Relaxed structures from a DFT study of Pd at the Σ11 (332)[1-10] symmetric tilt grain boundary in fcc Cu

They can include metastable forms and reference structures, such as a clean host or a free molecule. Learned potentials proposed many of the starting structures, and made any amorphous part.

A periodic cell (Cu247Pd), relaxed in r2SCAN with the first 40 atoms held:
248
Lattice="10.1135 0 0 5.0567 11.8591 0 0 0 24.1077" pbc="T T T"
Cu 1.264 0.145 0.593
Cu 3.793 0.145 0.593
Cu 6.321 0.145 0.593
Cu 8.849 0.145 0.593
Cu 2.528 2.314 0.646
Cu 5.057 2.314 0.646
Cu 7.585 2.314 0.646
Cu 10.113 2.314 0.646
Cu 3.793 4.415 1.07
Cu 6.321 4.415 1.07
Cu 8.849 4.415 1.07
Cu 11.377 4.415 1.07
Cu 5.057 6.715 1.414
Cu 7.585 6.715 1.414
Cu 10.113 6.715 1.414
Cu 12.641 6.715 1.414
Cu 6.321 8.959 1.498
Cu 8.849 8.959 1.498
Cu 11.377 8.959 1.498
Cu 13.906 8.959 1.498
Cu 3.793 3.03 22.609
Cu 6.321 3.03 22.609
Cu 8.849 3.03 22.609
Cu 11.377 3.03 22.609
Cu 2.528 0.786 22.694
Cu 5.057 0.786 22.694
Cu 7.585 0.786 22.694
Cu 10.113 0.786 22.694
Cu 6.321 10.344 23.037
Cu 8.849 10.344 23.037
Cu 11.377 10.344 23.037
Cu 13.906 10.344 23.037
Cu 3.793 6.074 23.515
Cu 6.321 6.074 23.515
Cu 8.849 6.074 23.515
Cu 11.377 6.074 23.515
Cu 5.057 8.244 23.462
Cu 7.585 8.244 23.462
Cu 10.113 8.244 23.462
Cu 12.641 8.244 23.462
Cu 5.056 10.943 2.36
Cu 7.585 10.945 2.361
Cu 10.113 10.944 2.362
Cu 12.641 10.944 2.361
Cu 1.264 1.302 2.696
Cu 3.792 1.301 2.697
Cu 6.32 1.301 2.698
Cu 8.848 1.302 2.696
Cu 2.527 3.444 2.982
Cu 5.055 3.444 2.983
Cu 7.583 3.444 2.982
Cu 10.112 3.444 2.982
Cu 3.792 5.644 3.294
Cu 6.32 5.644 3.294
Cu 8.849 5.644 3.294
Cu 11.377 5.644 3.294
Cu 5.056 7.874 3.577
Cu 7.584 7.875 3.576
Cu 10.113 7.876 3.577
Cu 12.641 7.875 3.576
Cu 6.32 9.926 4.178
Cu 8.847 9.928 4.181
Cu 11.376 9.929 4.181
Cu 13.904 9.926 4.178
Cu 2.525 0.219 4.614
Cu 5.054 0.218 4.615
Cu 7.582 0.219 4.613
Cu 10.111 0.218 4.608
Cu 1.262 2.399 4.916
Cu 3.79 2.398 4.919
Cu 6.318 2.398 4.919
Cu 8.846 2.399 4.916
Cu 2.527 4.58 5.206
Cu 5.055 4.58 5.208
Cu 7.583 4.58 5.206
Cu 10.112 4.58 5.207
Cu 3.791 6.771 5.514
Cu 6.321 6.771 5.514
Cu 8.849 6.772 5.514
Cu 11.377 6.773 5.514
Cu 5.056 8.882 6.014
Cu 7.585 8.883 6.018
Cu 10.112 8.886 6.02
Cu 12.639 8.883 6.018
Cu 6.319 10.988 6.526
Cu 8.847 10.993 6.535
Cu 11.376 10.993 6.535
Cu 13.904 10.988 6.525
Cu 2.527 1.327 6.841
Cu 5.056 1.327 6.843
Cu 7.584 1.327 6.841
Cu 10.113 1.323 6.831
Cu 3.793 3.51 7.133
Cu 6.322 3.51 7.133
Cu 8.848 3.51 7.129
Cu 11.38 3.51 7.129
Cu 2.529 5.688 7.434
Cu 5.058 5.687 7.435
Cu 7.585 5.688 7.434
Cu 10.114 5.688 7.433
Cu 3.792 7.84 7.851
Cu 6.319 7.84 7.851
Cu 8.849 7.84 7.855
Cu 11.375 7.84 7.855
Cu 5.055 9.882 8.472
Cu 7.585 9.883 8.474
Cu 10.112 9.888 8.479
Cu 12.638 9.883 8.475
Cu 8.846 0.25 8.739
Cu 1.263 0.25 8.739
Cu 3.79 0.264 8.756
Cu 6.319 0.264 8.756
Cu 10.113 2.455 9.04
Cu 2.53 2.472 9.064
Cu 5.057 2.472 9.065
Cu 7.583 2.472 9.064
Cu 3.793 4.613 9.358
Cu 6.318 4.612 9.358
Cu 8.839 4.621 9.351
Cu 11.384 4.622 9.35
Cu 5.053 6.834 9.676
Cu 7.576 6.838 9.673
Cu 10.11 6.833 9.676
Cu 12.643 6.838 9.673
Cu 3.788 8.806 10.57
Cu 6.315 8.807 10.569
Cu 8.844 8.803 10.573
Cu 11.372 8.802 10.574
Cu 5.053 11.044 10.634
Cu 7.584 11.046 10.637
Cu 12.634 11.046 10.637
Cu 10.109 11.052 10.64
Cu 1.294 1.445 10.941
Cu 8.822 1.444 10.939
Cu 3.802 1.498 10.974
Cu 6.312 1.497 10.973
Cu 2.563 3.599 11.425
Cu 5.054 3.605 11.42
Cu 7.545 3.597 11.426
Pd 10.111 3.576 11.445
Cu 3.792 5.787 11.458
Cu 6.312 5.786 11.458
Cu 8.825 5.821 11.461
Cu 11.392 5.822 11.461
Cu 6.313 11.696 12.644
Cu 8.843 11.706 12.641
Cu 11.375 11.706 12.64
Cu 13.904 11.696 12.644
Cu 5.053 9.534 12.706
Cu 7.58 9.541 12.707
Cu 10.109 9.544 12.707
Cu 12.639 9.541 12.707
Cu 3.785 7.441 13.128
Cu 6.318 7.441 13.128
Cu 8.844 7.454 13.141
Cu 11.373 7.455 13.141
Cu 2.525 5.156 13.473
Cu 5.051 5.153 13.471
Cu 7.578 5.157 13.473
Cu 10.108 5.197 13.495
Cu 3.792 2.917 13.586
Cu 6.316 2.917 13.587
Cu 1.272 2.934 13.656
Cu 8.836 2.935 13.657
Cu 2.525 0.909 14.41
Cu 5.054 0.913 14.407
Cu 7.582 0.91 14.41
Cu 10.11 0.912 14.407
Cu 6.316 10.559 14.756
Cu 8.846 10.559 14.753
Cu 11.375 10.559 14.753
Cu 13.904 10.558 14.756
Cu 5.053 8.415 15.043
Cu 7.578 8.419 15.048
Cu 12.642 8.419 15.048
Cu 10.11 8.419 15.051
Cu 3.79 6.221 15.359
Cu 6.315 6.221 15.359
Cu 8.84 6.227 15.37
Cu 11.379 6.227 15.369
Cu 5.055 3.997 15.648
Cu 2.532 4.003 15.657
Cu 7.578 4.003 15.658
Cu 10.112 4.012 15.664
Cu 1.263 1.938 16.231
Cu 3.791 1.934 16.23
Cu 6.319 1.934 16.23
Cu 8.847 1.938 16.232
Cu 5.056 11.645 16.667
Cu 7.584 11.643 16.668
Cu 10.113 11.642 16.666
Cu 12.641 11.643 16.669
Cu 6.319 9.463 16.978
Cu 8.848 9.462 16.978
Cu 11.377 9.462 16.978
Cu 13.907 9.463 16.978
Cu 5.054 7.281 17.272
Cu 7.58 7.282 17.277
Cu 10.111 7.281 17.278
Cu 12.642 7.281 17.276
Cu 3.793 5.09 17.588
Cu 6.318 5.09 17.588
Cu 8.847 5.09 17.593
Cu 11.378 5.091 17.593
Cu 2.528 2.972 18.081
Cu 5.055 2.972 18.077
Cu 7.582 2.971 18.081
Cu 10.112 2.972 18.081
Cu 1.262 0.864 18.587
Cu 3.79 0.863 18.585
Cu 6.318 0.863 18.586
Cu 8.846 0.864 18.587
Cu 5.055 10.531 18.897
Cu 7.583 10.529 18.897
Cu 10.112 10.53 18.896
Cu 12.64 10.529 18.898
Cu 3.79 8.348 19.194
Cu 6.317 8.348 19.194
Cu 8.845 8.347 19.194
Cu 11.374 8.347 19.194
Cu 5.054 6.167 19.503
Cu 7.582 6.167 19.504
Cu 10.111 6.166 19.505
Cu 12.64 6.167 19.505
Cu 3.791 4.01 19.923
Cu 6.318 4.01 19.923
Cu 8.847 4.009 19.925
Cu 11.376 4.009 19.925
Cu 2.527 1.957 20.531
Cu 5.055 1.957 20.529
Cu 7.583 1.957 20.531
Cu 10.112 1.957 20.531
Cu 6.321 11.585 20.81
Cu 8.849 11.586 20.81
Cu 11.377 11.585 20.81
Cu 13.906 11.585 20.811
Cu 5.056 9.386 21.123
Cu 7.584 9.385 21.123
Cu 10.112 9.386 21.123
Cu 12.641 9.385 21.124
Cu 3.792 7.242 21.416
Cu 6.32 7.242 21.416
Cu 8.849 7.242 21.416
Cu 11.377 7.242 21.416
Cu 2.528 5.017 21.747
Cu 5.056 5.018 21.746
Cu 7.584 5.017 21.747
Cu 10.113 5.017 21.747

A periodic cell (Cu247Pd), relaxed in r2SCAN with the first 40 atoms held:
248
Lattice="10.1135 0 0 5.0567 11.8591 0 0 0 24.1077" pbc="T T T"
Cu 1.264 0.145 0.593
Cu 3.793 0.145 0.593
Cu 6.321 0.145 0.593
Cu 8.849 0.145 0.593
Cu 2.528 2.314 0.646
Cu 5.057 2.314 0.646
Cu 7.585 2.314 0.646
Cu 10.113 2.314 0.646
Cu 3.793 4.415 1.07
Cu 6.321 4.415 1.07
Cu 8.849 4.415 1.07
Cu 11.377 4.415 1.07
Cu 5.057 6.715 1.414
Cu 7.585 6.715 1.414
Cu 10.113 6.715 1.414
Cu 12.641 6.715 1.414
Cu 6.321 8.959 1.498
Cu 8.849 8.959 1.498
Cu 11.377 8.959 1.498
Cu 13.906 8.959 1.498
Cu 3.793 3.03 22.609
Cu 6.321 3.03 22.609
Cu 8.849 3.03 22.609
Cu 11.377 3.03 22.609
Cu 2.528 0.786 22.694
Cu 5.057 0.786 22.694
Cu 7.585 0.786 22.694
Cu 10.113 0.786 22.694
Cu 6.321 10.344 23.037
Cu 8.849 10.344 23.037
Cu 11.377 10.344 23.037
Cu 13.906 10.344 23.037
Cu 3.793 6.074 23.515
Cu 6.321 6.074 23.515
Cu 8.849 6.074 23.515
Cu 11.377 6.074 23.515
Cu 5.057 8.244 23.462
Cu 7.585 8.244 23.462
Cu 10.113 8.244 23.462
Cu 12.641 8.244 23.462
Cu 5.056 10.945 2.364
Cu 7.584 10.945 2.361
Cu 10.113 10.945 2.359
Cu 12.642 10.945 2.361
Cu 1.262 1.303 2.697
Cu 3.791 1.305 2.695
Cu 6.321 1.305 2.695
Cu 8.85 1.303 2.696
Cu 2.527 3.447 2.982
Cu 5.056 3.448 2.983
Cu 7.584 3.447 2.982
Cu 10.112 3.446 2.981
Cu 3.792 5.648 3.295
Cu 6.32 5.648 3.295
Cu 8.848 5.646 3.292
Cu 11.377 5.645 3.292
Cu 5.055 7.88 3.576
Cu 7.583 7.879 3.576
Cu 10.112 7.877 3.574
Cu 12.641 7.879 3.576
Cu 6.32 9.932 4.184
Cu 8.847 9.93 4.177
Cu 11.376 9.93 4.177
Cu 13.903 9.932 4.184
Cu 2.524 0.223 4.61
Cu 5.054 0.224 4.606
Cu 7.585 0.223 4.61
Cu 10.111 0.221 4.619
Cu 1.261 2.404 4.915
Cu 3.789 2.405 4.915
Cu 6.319 2.405 4.915
Cu 8.848 2.404 4.915
Cu 2.528 4.584 5.207
Cu 5.055 4.587 5.209
Cu 7.582 4.585 5.207
Cu 10.112 4.584 5.202
Cu 3.792 6.781 5.515
Cu 6.319 6.781 5.515
Cu 8.847 6.775 5.51
Cu 11.378 6.775 5.51
Cu 5.055 8.894 6.021
Cu 7.584 8.892 6.022
Cu 10.112 8.883 6.01
Cu 12.64 8.891 6.021
Cu 6.321 10.997 6.543
Cu 8.844 11 6.518
Cu 11.381 11 6.518
Cu 13.904 10.997 6.543
Cu 2.522 1.338 6.834
Cu 5.056 1.335 6.831
Cu 7.59 1.337 6.834
Cu 10.113 1.334 6.842
Cu 3.796 3.515 7.133
Cu 6.32 3.514 7.133
Cu 8.85 3.517 7.128
Cu 11.378 3.518 7.128
Cu 2.533 5.692 7.431
Cu 5.057 5.699 7.435
Cu 7.581 5.692 7.431
Cu 10.114 5.691 7.426
Cu 8.843 7.837 7.849
Cu 11.382 7.837 7.85
Cu 3.792 7.855 7.858
Cu 6.319 7.855 7.858
Cu 10.112 9.873 8.4
Cu 5.055 9.9 8.491
Cu 7.592 9.895 8.494
Cu 12.632 9.896 8.493
Cu 3.768 0.286 8.723
Cu 6.34 0.287 8.723
Cu 1.257 0.278 8.759
Cu 8.852 0.278 8.759
Cu 2.524 2.48 9.064
Cu 5.056 2.466 9.069
Cu 7.588 2.48 9.064
Cu 10.113 2.482 9.065
Cu 3.794 4.617 9.354
Cu 6.316 4.617 9.354
Cu 8.846 4.622 9.352
Cu 11.377 4.623 9.352
Cu 5.052 6.844 9.678
Cu 7.572 6.831 9.67
Cu 10.109 6.828 9.663
Cu 12.646 6.832 9.671
Cu 3.789 8.816 10.578
Cu 6.314 8.816 10.577
Cu 8.83 8.755 10.605
Cu 11.386 8.755 10.608
Pd 10.109 11.04 10.638
Cu 5.052 11.076 10.653
Cu 7.537 11.074 10.655
Cu 12.681 11.076 10.653
Cu 1.259 1.528 10.988
Cu 3.778 1.532 10.988
Cu 6.335 1.532 10.988
Cu 8.855 1.529 10.988
Cu 2.523 3.63 11.402
Cu 5.054 3.622 11.405
Cu 7.585 3.63 11.402
Cu 10.111 3.636 11.401
Cu 3.79 5.796 11.456
Cu 6.314 5.796 11.456
Cu 8.842 5.81 11.453
Cu 11.375 5.81 11.453
Cu 5.053 9.562 12.711
Cu 7.582 9.564 12.714
Cu 12.638 9.565 12.714
Cu 6.309 11.74 12.664
Cu 13.909 11.741 12.663
Cu 8.819 11.752 12.686
Cu 11.4 11.752 12.684
Cu 10.11 9.552 12.768
Cu 3.788 7.457 13.12
Cu 6.317 7.457 13.119
Cu 8.844 7.452 13.132
Cu 11.376 7.452 13.132
Cu 1.26 2.908 13.539
Cu 3.789 2.905 13.543
Cu 6.319 2.905 13.543
Cu 8.848 2.908 13.538
Cu 2.523 5.153 13.461
Cu 5.052 5.152 13.462
Cu 7.581 5.153 13.461
Cu 10.109 5.154 13.459
Cu 2.517 0.936 14.444
Cu 5.054 0.932 14.44
Cu 7.59 0.936 14.443
Cu 10.11 0.936 14.437
Cu 6.318 10.566 14.76
Cu 8.844 10.567 14.774
Cu 11.377 10.568 14.773
Cu 13.904 10.566 14.76
Cu 5.054 8.417 15.04
Cu 7.582 8.418 15.043
Cu 12.64 8.418 15.042
Cu 10.111 8.413 15.055
Cu 3.789 6.215 15.346
Cu 6.317 6.215 15.346
Cu 8.845 6.211 15.351
Cu 11.374 6.211 15.352
Cu 2.527 3.979 15.625
Cu 5.055 3.979 15.625
Cu 7.584 3.979 15.625
Cu 10.112 3.979 15.624
Cu 1.261 1.937 16.261
Cu 3.791 1.934 16.258
Cu 6.32 1.935 16.258
Cu 8.849 1.937 16.261
Cu 5.056 11.639 16.677
Cu 7.582 11.639 16.683
Cu 10.112 11.64 16.684
Cu 12.643 11.639 16.682
Cu 6.32 9.456 16.977
Cu 8.848 9.455 16.983
Cu 11.378 9.455 16.983
Cu 13.906 9.456 16.977
Cu 5.055 7.271 17.264
Cu 7.583 7.271 17.265
Cu 10.111 7.268 17.271
Cu 12.64 7.271 17.264
Cu 3.792 5.078 17.569
Cu 6.32 5.078 17.569
Cu 8.848 5.076 17.572
Cu 11.377 5.076 17.572
Cu 2.527 2.972 18.092
Cu 5.055 2.972 18.091
Cu 7.583 2.973 18.092
Cu 10.111 2.973 18.094
Cu 1.261 0.859 18.598
Cu 3.79 0.859 18.599
Cu 6.318 0.859 18.599
Cu 8.847 0.859 18.598
Cu 5.056 10.523 18.9
Cu 7.584 10.522 18.903
Cu 10.112 10.522 18.904
Cu 12.641 10.522 18.902
Cu 3.79 8.338 19.189
Cu 6.318 8.338 19.189
Cu 8.846 8.337 19.191
Cu 11.375 8.338 19.191
Cu 5.054 6.158 19.492
Cu 7.583 6.158 19.492
Cu 10.111 6.156 19.495
Cu 12.64 6.158 19.492
Cu 3.791 4.01 19.927
Cu 6.319 4.01 19.927
Cu 8.847 4.009 19.929
Cu 11.376 4.009 19.929
Cu 2.527 1.956 20.535
Cu 5.055 1.957 20.536
Cu 7.583 1.956 20.535
Cu 10.112 1.956 20.536
Cu 6.321 11.58 20.814
Cu 8.849 11.58 20.815
Cu 11.378 11.58 20.814
Cu 13.906 11.58 20.814
Cu 5.056 9.379 21.123
Cu 7.584 9.379 21.124
Cu 10.113 9.378 21.125
Cu 12.642 9.379 21.124
Cu 3.793 7.236 21.41
Cu 6.32 7.235 21.41
Cu 8.849 7.235 21.411
Cu 11.378 7.235 21.411
Cu 2.528 5.018 21.747
Cu 5.056 5.018 21.747
Cu 7.584 5.018 21.747
Cu 10.113 5.017 21.748

A periodic cell (Cu247Pd), relaxed in r2SCAN with the first 40 atoms held:
248
Lattice="10.1135 0 0 5.0567 11.8591 0 0 0 24.1077" pbc="T T T"
Cu 1.264 0.145 0.593
Cu 3.793 0.145 0.593
Cu 6.321 0.145 0.593
Cu 8.849 0.145 0.593
Cu 2.528 2.314 0.646
Cu 5.057 2.314 0.646
Cu 7.585 2.314 0.646
Cu 10.113 2.314 0.646
Cu 3.793 4.415 1.07
Cu 6.321 4.415 1.07
Cu 8.849 4.415 1.07
Cu 11.377 4.415 1.07
Cu 5.057 6.715 1.414
Cu 7.585 6.715 1.414
Cu 10.113 6.715 1.414
Cu 12.641 6.715 1.414
Cu 6.321 8.959 1.498
Cu 8.849 8.959 1.498
Cu 11.377 8.959 1.498
Cu 13.906 8.959 1.498
Cu 3.793 3.03 22.609
Cu 6.321 3.03 22.609
Cu 8.849 3.03 22.609
Cu 11.377 3.03 22.609
Cu 2.528 0.786 22.694
Cu 5.057 0.786 22.694
Cu 7.585 0.786 22.694
Cu 10.113 0.786 22.694
Cu 6.321 10.344 23.037
Cu 8.849 10.344 23.037
Cu 11.377 10.344 23.037
Cu 13.906 10.344 23.037
Cu 3.793 6.074 23.515
Cu 6.321 6.074 23.515
Cu 8.849 6.074 23.515
Cu 11.377 6.074 23.515
Cu 5.057 8.244 23.462
Cu 7.585 8.244 23.462
Cu 10.113 8.244 23.462
Cu 12.641 8.244 23.462
Cu 5.056 10.945 2.361
Cu 7.585 10.945 2.36
Cu 10.113 10.946 2.364
Cu 12.641 10.946 2.364
Cu 1.264 1.304 2.697
Cu 3.794 1.303 2.697
Cu 6.32 1.301 2.701
Cu 8.847 1.303 2.697
Cu 2.527 3.447 2.982
Cu 5.056 3.447 2.982
Cu 7.583 3.446 2.982
Cu 10.112 3.447 2.982
Cu 3.791 5.647 3.293
Cu 6.32 5.648 3.291
Cu 8.849 5.647 3.293
Cu 11.377 5.649 3.294
Cu 5.054 7.881 3.572
Cu 7.586 7.88 3.573
Cu 10.113 7.884 3.574
Cu 12.64 7.884 3.574
Cu 6.319 9.931 4.178
Cu 8.847 9.936 4.185
Cu 11.376 9.937 4.186
Cu 13.904 9.936 4.186
Cu 2.529 0.224 4.611
Cu 5.054 0.223 4.623
Cu 7.583 0.223 4.624
Cu 10.109 0.224 4.611
Cu 1.261 2.406 4.916
Cu 3.794 2.408 4.916
Cu 6.319 2.405 4.919
Cu 8.843 2.408 4.916
Cu 2.526 4.586 5.208
Cu 5.056 4.589 5.204
Cu 7.583 4.588 5.204
Cu 10.113 4.586 5.208
Cu 3.789 6.779 5.509
Cu 6.32 6.781 5.508
Cu 8.851 6.78 5.509
Cu 11.377 6.784 5.512
Cu 5.052 8.888 6.016
Cu 7.587 8.888 6.016
Cu 10.112 8.897 6.021
Cu 12.64 8.897 6.022
Cu 6.32 10.982 6.506
Cu 8.845 11 6.551
Cu 11.376 11 6.55
Cu 13.907 11 6.552
Cu 5.062 1.338 6.847
Cu 7.578 1.338 6.848
Cu 2.549 1.352 6.822
Cu 10.09 1.352 6.822
Cu 3.797 3.525 7.133
Cu 6.321 3.522 7.132
Cu 8.845 3.525 7.132
Cu 11.378 3.516 7.138
Cu 2.527 5.697 7.431
Cu 5.057 5.701 7.428
Cu 7.584 5.701 7.428
Cu 10.115 5.697 7.431
Cu 3.786 7.843 7.847
Cu 6.319 7.845 7.844
Cu 8.853 7.843 7.847
Cu 11.376 7.849 7.851
Cu 5.04 9.861 8.497
Cu 7.598 9.862 8.498
Cu 10.114 9.889 8.496
Cu 12.636 9.888 8.497
Pd 1.261 0.281 8.78
Cu 3.831 0.277 8.773
Cu 6.318 0.276 8.771
Cu 8.805 0.276 8.775
Cu 2.544 2.516 9.084
Cu 5.06 2.49 9.073
Cu 7.58 2.49 9.073
Cu 10.096 2.516 9.083
Cu 3.796 4.643 9.354
Cu 6.319 4.637 9.351
Cu 8.842 4.643 9.353
Cu 11.376 4.642 9.356
Cu 5.054 6.858 9.673
Cu 7.58 6.858 9.673
Cu 10.11 6.854 9.676
Cu 12.637 6.854 9.675
Cu 3.782 8.803 10.606
Cu 6.316 8.81 10.604
Cu 8.849 8.803 10.606
Cu 11.372 8.816 10.591
Cu 5.026 11.035 10.685
Cu 7.606 11.037 10.685
Cu 10.116 11.066 10.66
Cu 12.63 11.065 10.66
Cu 3.793 1.525 10.994
Cu 6.321 1.524 10.991
Cu 8.85 1.525 10.995
Cu 1.264 1.564 11.053
Cu 2.533 3.65 11.406
Cu 5.055 3.634 11.4
Cu 7.581 3.634 11.401
Cu 10.103 3.649 11.406
Cu 3.791 5.817 11.455
Cu 6.316 5.808 11.453
Cu 8.841 5.817 11.456
Cu 11.373 5.816 11.458
Cu 5.05 9.55 12.735
Cu 7.585 9.551 12.734
Cu 10.111 9.559 12.722
Cu 12.637 9.558 12.723
Cu 6.316 11.713 12.655
Cu 8.851 11.728 12.663
Cu 11.372 11.731 12.66
Cu 13.894 11.728 12.663
Cu 3.785 7.452 13.137
Cu 6.316 7.45 13.133
Cu 8.848 7.453 13.137
Cu 11.373 7.458 13.133
Cu 1.261 2.908 13.533
Cu 3.789 2.908 13.539
Cu 6.318 2.909 13.54
Cu 8.846 2.907 13.539
Cu 2.523 5.158 13.463
Cu 5.051 5.154 13.46
Cu 7.58 5.154 13.461
Cu 10.108 5.158 13.463
Cu 2.523 0.928 14.422
Cu 5.054 0.931 14.429
Cu 7.58 0.931 14.429
Cu 10.111 0.928 14.422
Cu 6.317 10.564 14.766
Cu 8.846 10.566 14.767
Cu 11.374 10.567 14.763
Cu 13.902 10.566 14.767
Cu 10.11 8.419 15.05
Cu 5.053 8.415 15.052
Cu 7.582 8.415 15.052
Cu 12.639 8.419 15.05
Cu 3.789 6.212 15.354
Cu 6.316 6.211 15.352
Cu 8.844 6.212 15.354
Cu 11.373 6.215 15.351
Cu 2.525 3.98 15.623
Cu 5.053 3.979 15.624
Cu 7.583 3.979 15.624
Cu 10.112 3.98 15.623
Cu 1.262 1.932 16.246
Cu 3.788 1.932 16.247
Cu 8.849 1.932 16.247
Cu 6.318 1.933 16.251
Cu 5.056 11.641 16.677
Cu 7.583 11.641 16.676
Cu 10.112 11.641 16.677
Cu 12.64 11.641 16.677
Cu 6.32 9.457 16.981
Cu 8.848 9.457 16.982
Cu 11.377 9.458 16.981
Cu 13.906 9.457 16.983
Cu 5.054 7.27 17.27
Cu 7.582 7.27 17.27
Cu 10.111 7.271 17.268
Cu 12.639 7.271 17.268
Cu 3.791 5.076 17.572
Cu 6.319 5.076 17.571
Cu 8.848 5.076 17.572
Cu 11.376 5.077 17.571
Cu 2.526 2.97 18.085
Cu 5.054 2.97 18.085
Cu 7.584 2.97 18.085
Cu 10.112 2.97 18.085
Cu 1.261 0.86 18.594
Cu 3.789 0.859 18.595
Cu 6.318 0.86 18.595
Cu 8.847 0.859 18.595
Cu 5.056 10.524 18.901
Cu 7.583 10.524 18.901
Cu 10.112 10.524 18.902
Cu 12.641 10.524 18.902
Cu 3.79 8.339 19.192
Cu 6.318 8.339 19.191
Cu 8.846 8.339 19.191
Cu 11.375 8.339 19.191
Cu 5.054 6.157 19.494
Cu 7.583 6.157 19.494
Cu 10.111 6.158 19.494
Cu 12.639 6.158 19.494
Cu 3.79 4.008 19.925
Cu 6.319 4.007 19.924
Cu 8.848 4.008 19.924
Cu 11.376 4.008 19.924
Cu 2.527 1.956 20.534
Cu 5.055 1.956 20.534
Cu 7.583 1.956 20.534
Cu 10.112 1.956 20.534
Cu 6.321 11.582 20.813
Cu 8.849 11.581 20.814
Cu 11.378 11.581 20.813
Cu 13.906 11.581 20.813
Cu 5.056 9.38 21.124
Cu 7.585 9.38 21.124
Cu 10.113 9.38 21.124
Cu 12.641 9.38 21.124
Cu 3.792 7.236 21.412
Cu 6.321 7.236 21.411
Cu 8.849 7.236 21.412
Cu 11.377 7.236 21.412
Cu 2.527 5.017 21.746
Cu 5.056 5.017 21.746
Cu 7.584 5.017 21.746
Cu 10.113 5.017 21.746
